Relaxed structures from a DFT study of Gd on Al's site in Ga3AlAs4 (P-43m)

They can include metastable forms and reference structures, such as a clean host or a free molecule. Learned potentials proposed many of the starting structures, and made any amorphous part.

A periodic cell (Al5As24Ga18Gd, charge -4), relaxed in HSE06:
48
Lattice="-5.6712 -5.6712 5.6712 -5.6712 5.6712 5.6712 -5.6712 0 -11.3425" pbc="T T T"
As -6.905 -1.232 -10.086
As -9.94 -1.408 -7.062
As -7.105 1.354 -7.124
Al -11.33 0.004 -5.674
Al -5.67 0.008 -5.706
Ga -8.531 2.754 -5.697
Ga -8.384 -2.758 -5.452
As -4.293 1.404 -4.264
As -9.885 -4.338 -4.189
As -9.976 1.425 -4.2
As -7.026 -1.295 -4.136
Ga -14.152 -0.38 -2.856
Ga -11.461 2.921 -2.873
Ga -11.286 -2.899 -2.833
Ga -5.679 -2.846 -2.759
Ga -8.594 0.023 -2.768
Ga -2.877 -0.009 -2.846
Ga -5.728 2.808 -2.844
As -9.983 -1.419 -1.35
As -4.247 -1.436 -1.376
As -7.129 1.415 -1.38
As -9.942 4.216 -1.39
As -12.711 1.468 -1.338
Ga -8.543 -2.856 0.006
Al -11.394 0.021 0.048
Al -5.658 0.016 -0.021
Ga -8.544 2.818 0.06
As -12.807 -1.448 1.413
As -7.192 -1.294 1.357
As -4.237 1.364 1.414
As -7.09 4.223 1.447
As -9.967 1.404 1.481
Ga -5.866 -2.744 2.711
Ga -2.789 -0.148 2.772
Ga -14.173 -0.021 2.895
Ga -8.571 0.014 2.926
Ga -5.663 2.753 2.851
As -7.152 -4.298 4.205
As -10.012 -1.436 4.27
As -12.768 1.394 4.305
As -7.138 1.406 4.307
As -4.452 4.067 4.438
Ga -8.532 -2.883 5.595
Al -11.356 0.01 5.728
Ga -8.437 2.913 5.805
As -7.009 -1.538 6.994
As -9.985 1.464 7.051
Gd -10.049 1.171 10.049

A periodic cell (Al5As24Ga18Gd, charge -3, net moment 1 μB), relaxed in HSE06:
48
Lattice="-5.6712 -5.6712 5.6712 -5.6712 5.6712 5.6712 -5.6712 0 -11.3425" pbc="T T T"
As -9.926 -1.37 -7.07
As -7.103 1.356 -7.121
Gd -10.16 -4.487 -6.847
Al -5.672 0.004 -5.706
Ga -8.52 2.763 -5.694
Ga -8.427 -2.742 -5.472
As -12.576 4.425 -4.427
As -4.299 1.398 -4.263
As -7.019 -1.328 -4.152
As -9.973 1.434 -4.212
As -9.873 -4.305 -4.113
Ga -14.095 -0.286 -2.91
Ga -11.475 2.903 -2.883
Ga -11.298 -2.872 -2.799
Ga -5.685 -2.87 -2.758
Ga -8.578 0.018 -2.795
Ga -2.906 -0.032 -2.839
Ga -5.716 2.816 -2.847
As -4.265 -1.466 -1.364
As -9.963 -1.408 -1.352
As -12.766 1.387 -1.405
As -7.122 1.419 -1.398
As -9.966 4.187 -1.383
Ga -8.545 -2.862 0.013
Al -11.4 0.002 0.038
Al -5.666 0.014 -0.025
Ga -8.539 2.811 0.049
As -12.809 -1.445 1.421
As -7.177 -1.317 1.36
As -4.245 1.359 1.412
As -9.97 1.401 1.46
As -7.102 4.218 1.452
Ga -5.858 -2.727 2.766
Ga -2.769 -0.131 2.75
Ga -5.666 2.759 2.843
Ga -14.174 -0.042 2.929
Ga -8.559 0.011 2.911
As -7.22 -4.284 4.206
As -10.007 -1.425 4.27
As -12.759 1.385 4.331
As -7.136 1.425 4.303
As -4.303 4.129 4.291
Ga -8.558 -2.864 5.617
Al -11.349 -0.01 5.746
Al -5.652 0.025 5.652
Ga -8.448 2.898 5.817
As -6.991 -1.517 6.983
As -9.932 1.392 7.118

A periodic cell (Al5As24Ga18Gd, charge -1, net moment 1 μB), relaxed in HSE06:
48
Lattice="-5.6712 -5.6712 5.6712 -5.6712 5.6712 5.6712 -5.6712 0 -11.3425" pbc="T T T"
As -9.91 -1.447 -7.093
As -7.101 1.341 -7.11
Gd -10.307 -4.613 -6.696
Al -5.653 0.004 -5.703
Ga -8.492 2.751 -5.672
Ga -8.42 -2.745 -5.464
As -12.569 4.424 -4.439
As -4.291 1.415 -4.266
As -7.009 -1.326 -4.156
As -9.974 1.416 -4.227
As -9.838 -4.24 -4.04
Ga -14.078 -0.246 -2.924
Ga -2.918 -0.048 -2.857
Ga -11.473 2.897 -2.899
Ga -11.331 -2.846 -2.763
Ga -8.561 0.026 -2.802
Ga -5.702 2.832 -2.84
As -4.255 -1.478 -1.366
As -9.969 -1.381 -1.361
As -12.821 1.396 -1.415
As -7.107 1.427 -1.411
As -9.965 4.176 -1.392
As -7.087 -4.268 -1.337
Ga -8.552 -2.841 0.006
Al -11.405 0.019 0.035
Al -5.662 0.013 -0.044
Ga -8.528 2.808 0.034
As -7.172 -1.311 1.347
As -12.797 -1.438 1.424
As -4.254 1.347 1.412
As -9.968 1.411 1.447
As -7.103 4.22 1.443
Ga -2.759 -0.135 2.74
Ga -5.871 -2.733 2.757
Ga -5.683 2.747 2.818
Ga -14.157 -0.055 2.946
Ga -8.557 0.02 2.892
Ga -11.35 2.804 2.904
As -7.29 -4.224 4.172
As -4.226 4.085 4.22
As -10 -1.396 4.278
As -7.123 1.409 4.303
Ga -8.593 -2.84 5.65
Al -5.633 -0.006 5.631
Al -11.354 0.01 5.754
Ga -8.436 2.891 5.814
As -6.992 -1.515 6.985
As -9.923 1.395 7.172

A periodic cell (Al5As24Ga18Gd, charge +1, net moment 1 μB), relaxed in DD-RSH-CAM with forces of up to 0.18 eV/Å left:
48
Lattice="-5.6712 -5.6712 5.6712 -5.6712 5.6712 5.6712 -5.6712 0 -11.3425" pbc="T T T"
As -7.075 1.358 -7.108
Ga -8.438 -2.73 -5.719
Al -5.637 0.01 -5.678
Ga -8.489 2.757 -5.677
As -9.962 1.411 -4.256
As -7.052 -1.363 -4.242
As -9.623 -3.865 -3.877
Ga -2.85 -0.001 -2.862
Ga -8.529 0.016 -2.844
Ga -11.399 2.804 -2.827
Ga -5.695 2.829 -2.844
Ga -11.431 -2.707 -2.723
As -7.071 -4.224 -1.381
As -4.246 -1.433 -1.444
As -9.93 -1.341 -1.354
As -12.791 1.371 -1.393
As -7.102 1.417 -1.431
As -9.962 4.224 -1.419
Al -5.678 -0.027 -0.073
Ga -8.523 -2.82 0.011
Ga -8.524 2.819 -0.013
Al -11.364 0.026 0.052
Gd -16.622 0.08 0.069
As -4.25 1.348 1.322
As -9.938 -4.244 1.406
As -12.791 -1.424 1.399
As -7.094 -1.378 1.375
As -9.933 1.42 1.425
As -7.114 4.247 1.39
Ga -5.734 2.716 2.7
Ga -5.711 -2.811 2.789
Ga -8.525 -0.016 2.827
Ga -2.857 -0.026 2.803
Ga -11.339 2.838 2.827
Ga -14.129 -0.05 2.924
As -4.104 3.988 3.983
As -7.131 -4.217 4.188
As -9.966 -1.403 4.238
As -4.285 -1.412 4.233
As -7.106 1.398 4.235
Ga -8.54 -2.833 5.622
Al -5.668 0.018 5.636
Al -11.359 -0.018 5.676
Ga -8.531 2.806 5.652
As -7.077 -1.418 7.017
As -9.965 1.408 7.071
As -7.134 4.19 7.095
Ga -8.485 0.001 8.424

A periodic cell (Al5As24Ga18Gd), relaxed in DD-RSH-CAM:
48
Lattice="-5.6712 -5.6712 5.6712 -5.6712 5.6712 5.6712 -5.6712 0 -11.3425" pbc="T T T"
As -7.057 1.376 -7.117
Gd -11.351 -5.617 -5.657
Ga -8.443 -2.771 -5.665
Al -5.642 0.006 -5.702
Ga -8.46 2.774 -5.682
As -7.034 -1.365 -4.255
As -9.928 1.409 -4.258
As -9.746 -4.07 -4.074
As -12.9 4.073 -4.112
Ga -14.138 -0.02 -2.859
Ga -2.889 0.003 -2.897
Ga -11.335 -2.769 -2.778
Ga -5.668 -2.829 -2.832
Ga -8.508 0.001 -2.843
Ga -11.344 2.769 -2.778
As -7.062 -4.234 -1.373
As -9.931 -1.355 -1.369
As -4.245 -1.422 -1.423
As -12.763 1.373 -1.363
As -7.088 1.426 -1.438
As -9.917 4.241 -1.419
Al -5.669 0.01 -0.061
Ga -8.507 -2.81 -0.002
Ga -8.508 2.822 -0.003
Al -11.346 0.008 0.06
As -9.95 -4.232 1.371
As -12.77 -1.424 1.42
As -7.084 -1.354 1.365
As -9.927 1.425 1.434
As -4.25 1.375 1.362
As -7.1 4.239 1.414
Ga -11.347 -2.829 2.827
Ga -5.678 -2.768 2.773
Ga -8.507 0.001 2.839
Ga -5.671 2.774 2.777
Ga -14.125 0.003 2.893
Ga -2.881 -0.023 2.859
As -7.26 -4.076 4.069
As -4.13 4.089 4.121
As -9.978 -1.367 4.252
As -4.282 -1.416 4.282
As -7.086 1.409 4.253
Ga -8.567 -2.775 5.656
Al -11.373 0.002 5.7
Al -5.674 0.008 5.672
Ga -8.56 2.769 5.674
As -7.065 -1.417 7.06
As -9.96 1.374 7.113

A periodic cell (Al5As24Ga18Gd, charge +2), relaxed in DD-RSH-CAM with forces of up to 0.17 eV/Å left:
48
Lattice="-5.6712 -5.6712 5.6712 -5.6712 5.6712 5.6712 -5.6712 0 -11.3425" pbc="T T T"
As -7.155 1.369 -7.087
As -9.954 -1.469 -7.049
Ga -8.409 -2.843 -5.716
Al -5.702 -0.022 -5.719
Ga -8.558 2.852 -5.698
Gd -11.362 -4.979 -5.641
As -4.333 1.427 -4.35
As -9.942 1.414 -4.279
As -12.708 4.281 -4.299
As -7.066 -1.415 -4.228
As -9.523 -4.017 -3.839
Ga -2.975 -0.133 -3.003
Ga -8.528 0.008 -2.873
Ga -11.356 2.826 -2.868
Ga -5.683 2.801 -2.851
Ga -14.17 -0.099 -2.823
Ga -11.393 -2.82 -2.735
As -9.91 -1.383 -1.4
As -4.257 -1.447 -1.402
As -12.729 1.352 -1.446
As -7.096 1.389 -1.424
As -9.95 4.201 -1.394
Ga -8.506 -2.831 -0.003
Al -11.344 -0.007 0.039
Al -5.666 -0.004 -0.032
Ga -8.506 2.788 -0.003
As -12.759 -1.452 1.402
As -7.102 -1.395 1.408
As -9.918 1.393 1.424
As -4.281 1.362 1.446
As -7.069 4.199 1.395
Ga -5.603 -2.83 2.739
Ga -2.849 -0.1 2.82
Ga -11.329 2.805 2.843
Ga -8.484 0.007 2.868
Ga -5.653 2.839 2.872
Ga -14.042 -0.139 2.993
As -7.472 -4.029 3.837
As -9.96 -1.404 4.221
As -12.686 1.432 4.338
As -7.066 1.413 4.272
As -4.321 4.314 4.309
Ga -8.609 -2.835 5.69
Al -11.326 -0.026 5.713
Al -5.675 -0.012 5.674
Ga -8.465 2.838 5.684
As -7.062 -1.481 7.047
As -9.864 1.361 7.075

A periodic cell (Al5As24Ga18Gd, charge -2, net moment 2 μB), relaxed in DD-RSH-CAM:
48
Lattice="-5.6712 -5.6712 5.6712 -5.6712 5.6712 5.6712 -5.6712 0 -11.3425" pbc="T T T"
As -9.922 -1.455 -7.079
As -7.11 1.333 -7.115
Al -5.651 0.008 -5.706
Ga -8.509 2.741 -5.678
Ga -8.393 -2.742 -5.446
As -12.549 4.437 -4.453
As -4.293 1.409 -4.264
As -9.977 1.413 -4.217
As -9.864 -4.265 -4.092
As -6.995 -1.303 -4.14
Ga -14.1 -0.283 -2.906
Ga -2.902 -0.031 -2.851
Ga -11.478 2.898 -2.903
Ga -11.326 -2.865 -2.779
Ga -5.67 -2.854 -2.757
Ga -8.573 0.018 -2.784
Ga -5.716 2.832 -2.845
As -4.24 -1.459 -1.357
As -9.983 -1.39 -1.351
As -12.794 1.413 -1.398
As -7.117 1.426 -1.399
As -9.966 4.193 -1.403
Gd -15.878 1.12 -1.126
Ga -8.551 -2.843 0.004
Al -11.408 0.02 0.038
Al -5.66 0.019 -0.043
Ga -8.536 2.826 0.041
As -7.184 -1.292 1.335
As -12.807 -1.436 1.413
As -4.249 1.338 1.421
As -7.095 4.224 1.45
As -9.971 1.408 1.451
Ga -5.886 -2.734 2.732
Ga -2.765 -0.163 2.748
Ga -5.68 2.738 2.833
Ga -14.161 -0.038 2.927
Ga -8.569 0.012 2.903
As -7.24 -4.248 4.2
As -10.013 -1.409 4.279
As -12.754 1.395 4.331
As -7.132 1.403 4.308
As -4.292 4.076 4.283
Ga -8.583 -2.857 5.641
Al -5.636 -0.002 5.637
Al -11.352 0.006 5.752
Ga -8.426 2.893 5.823
As -6.991 -1.52 6.979
As -9.94 1.415 7.14

A periodic cell (Al5As24Ga18Gd, charge -2), relaxed in DD-RSH-CAM with forces of up to 0.15 eV/Å left:
48
Lattice="-5.6712 -5.6712 5.6712 -5.6712 5.6712 5.6712 -5.6712 0 -11.3425" pbc="T T T"
As -9.914 -1.38 -7.085
As -7.095 1.348 -7.122
Gd -10.256 -4.538 -6.749
Al -5.664 0.007 -5.714
Ga -8.497 2.753 -5.678
Ga -8.434 -2.738 -5.469
As -12.551 4.453 -4.453
As -4.299 1.405 -4.274
As -7.011 -1.325 -4.161
As -9.984 1.428 -4.219
As -9.841 -4.281 -4.057
Ga -14.072 -0.281 -2.926
Ga -11.487 2.913 -2.891
Ga -11.308 -2.853 -2.779
Ga -2.928 -0.053 -2.846
Ga -8.57 0.028 -2.806
Ga -5.704 2.815 -2.846
As -4.271 -1.494 -1.36
As -9.967 -1.385 -1.354
As -12.81 1.378 -1.415
As -7.106 1.418 -1.407
As -9.972 4.161 -1.374
As -7.084 -4.276 -1.325
Ga -8.552 -2.854 0.01
Al -11.408 0.014 0.036
Al -5.654 0.015 -0.038
Ga -8.525 2.791 0.044
As -7.168 -1.31 1.348
As -12.798 -1.441 1.425
As -4.245 1.353 1.402
As -7.103 4.219 1.448
As -9.974 1.406 1.45
Ga -2.753 -0.133 2.732
Ga -5.866 -2.724 2.772
Ga -5.678 2.748 2.823
Ga -8.556 0.021 2.899
Ga -11.362 2.788 2.906
Ga -14.166 -0.063 2.958
As -7.276 -4.258 4.177
As -4.248 4.113 4.239
As -10.01 -1.399 4.275
As -7.133 1.419 4.31
Ga -8.581 -2.841 5.627
Al -5.642 0.014 5.638
Al -11.349 0.006 5.761
Ga -8.441 2.904 5.832
As -6.983 -1.518 6.973
As -9.922 1.378 7.168

A periodic cell (Al5As24Ga18Gd, charge -4), relaxed in DD-RSH-CAM:
48
Lattice="-5.6712 -5.6712 5.6712 -5.6712 5.6712 5.6712 -5.6712 0 -11.3425" pbc="T T T"
As -6.885 -1.214 -10.106
As -9.94 -1.422 -7.061
As -7.11 1.35 -7.127
Al -11.323 0.006 -5.681
Al -5.669 0.011 -5.711
Ga -8.53 2.754 -5.697
Ga -8.379 -2.754 -5.444
As -4.295 1.4 -4.266
As -9.889 -4.336 -4.182
As -9.981 1.427 -4.202
As -7.013 -1.287 -4.133
Ga -14.148 -0.388 -2.86
Ga -11.472 2.922 -2.881
Ga -11.29 -2.896 -2.828
Ga -5.676 -2.849 -2.756
Ga -8.595 0.023 -2.77
Ga -2.88 -0.013 -2.847
Ga -5.729 2.809 -2.846
As -4.244 -1.439 -1.369
As -7.127 1.414 -1.38
As -12.726 1.456 -1.35
As -9.95 4.212 -1.392
As -9.987 -1.415 -1.348
Gd -15.735 1.178 -1.277
Ga -8.544 -2.858 0.004
Al -11.4 0.02 0.044
Al -5.655 0.019 -0.024
Ga -8.545 2.818 0.059
As -7.195 -1.284 1.346
As -12.809 -1.445 1.41
As -4.235 1.358 1.417
As -7.087 4.224 1.446
As -9.971 1.398 1.476
Ga -5.876 -2.741 2.707
Ga -2.786 -0.162 2.768
Ga -5.66 2.754 2.849
Ga -14.173 -0.024 2.899
Ga -8.57 0.015 2.928
As -7.159 -4.3 4.211
As -10.016 -1.434 4.272
As -12.762 1.387 4.312
As -7.135 1.411 4.312
As -4.449 4.079 4.437
Ga -8.538 -2.88 5.6
Al -11.35 0.008 5.736
Ga -8.43 2.916 5.815
As -7 -1.534 6.985
As -9.974 1.455 7.066

A periodic cell (Al5As24Ga18Gd, charge -3, net moment 1 μB), relaxed in DD-RSH-CAM:
48
Lattice="-5.6712 -5.6712 5.6712 -5.6712 5.6712 5.6712 -5.6712 0 -11.3425" pbc="T T T"
As -9.925 -1.387 -7.072
As -7.105 1.351 -7.124
Gd -10.167 -4.491 -6.838
Al -5.67 0.007 -5.71
Ga -8.518 2.759 -5.693
Ga -8.419 -2.736 -5.46
As -12.554 4.446 -4.449
As -4.301 1.397 -4.265
As -9.98 1.435 -4.213
As -9.874 -4.306 -4.108
As -7.006 -1.317 -4.145
Ga -14.091 -0.297 -2.913
Ga -11.487 2.908 -2.89
Ga -11.301 -2.87 -2.795
Ga -8.581 0.02 -2.794
Ga -2.909 -0.036 -2.842
Ga -5.716 2.817 -2.847
As -4.262 -1.469 -1.357
As -12.779 1.388 -1.408
As -7.12 1.418 -1.397
As -9.972 4.183 -1.385
As -9.969 -1.403 -1.348
Ga -8.547 -2.862 0.01
Al -11.407 0.006 0.035
Al -5.662 0.017 -0.03
Ga -8.54 2.811 0.049
As -7.182 -1.305 1.348
As -12.808 -1.443 1.418
As -4.243 1.353 1.413
As -9.974 1.397 1.455
As -7.099 4.219 1.451
Ga -2.765 -0.145 2.744
Ga -5.871 -2.723 2.76
Ga -5.666 2.756 2.84
Ga -14.172 -0.047 2.933
Ga -8.56 0.014 2.913
Ga -11.353 2.799 2.915
As -7.225 -4.287 4.208
As -10.012 -1.421 4.274
As -12.755 1.38 4.337
As -7.134 1.426 4.309
As -4.307 4.127 4.296
Ga -8.562 -2.862 5.619
Al -5.644 0.023 5.645
Al -11.345 -0.007 5.754
Ga -8.44 2.903 5.829
As -6.982 -1.519 6.972
As -9.929 1.394 7.13

A periodic cell (Al5As24Ga18Gd, charge -1, net moment 1 μB), relaxed in DD-RSH-CAM with forces of up to 0.14 eV/Å left:
48
Lattice="-5.6712 -5.6712 5.6712 -5.6712 5.6712 5.6712 -5.6712 0 -11.3425" pbc="T T T"
As -9.908 -1.46 -7.095
As -7.103 1.333 -7.113
Gd -10.312 -4.62 -6.691
Al -5.651 0.005 -5.707
Ga -8.489 2.744 -5.668
Ga -8.412 -2.739 -5.454
As -12.544 4.448 -4.464
As -4.293 1.413 -4.27
As -6.998 -1.315 -4.151
As -9.983 1.416 -4.228
As -9.837 -4.24 -4.031
Ga -14.074 -0.254 -2.927
Ga -2.923 -0.053 -2.86
Ga -11.486 2.904 -2.907
Ga -11.335 -2.843 -2.759
Ga -8.564 0.029 -2.801
Ga -5.7 2.832 -2.84
As -4.251 -1.481 -1.358
As -9.975 -1.374 -1.357
As -12.83 1.399 -1.416
As -7.105 1.426 -1.409
As -9.972 4.172 -1.395
As -7.082 -4.271 -1.332
Ga -8.553 -2.84 0.003
Al -11.412 0.025 0.033
Al -5.658 0.014 -0.047
Ga -8.529 2.808 0.033
As -7.176 -1.3 1.337
As -12.795 -1.435 1.421
As -4.252 1.339 1.413
As -9.971 1.408 1.443
As -7.101 4.221 1.441
Ga -2.753 -0.15 2.733
Ga -5.881 -2.729 2.751
Ga -5.687 2.741 2.816
Ga -8.558 0.022 2.894
Ga -11.347 2.802 2.906
Ga -14.154 -0.061 2.951
As -7.298 -4.224 4.173
As -4.227 4.072 4.221
As -10.006 -1.39 4.282
As -7.123 1.409 4.312
Al -5.627 -0.009 5.625
Ga -8.598 -2.837 5.653
Al -11.351 0.014 5.761
Ga -8.428 2.897 5.827
As -6.983 -1.516 6.975
As -9.922 1.398 7.181
